{"compound": "Mo self-diffusion along the coincidence interface of Mo(110) with two sheets of graphene", "system": "commensurate 16:22 surface cells, θ = 6.2°, ε(graphene) = -0.1%, -2.6%", "method": "r2SCAN+rVV10", "remark": "the same calculation in r2SCAN missed its lab check; an idealized interface", "formation energy of the Mo vacancy [eV]": 0.71, "formation energy of the Mo self-interstitial [eV]": 3.23}